Simulation summary

* Ge5Te7 (C2/m, no. 12): PBEsol (remark: doubtful) mean density of states in a window of roughly ±0.4 eV centred on EF 0.511 states/eV per atom
* Ag6Si (R-3m, no. 166): PBEsol mean density of states in a window of roughly ±0.2 eV centred on EF 0.266 states/eV per atom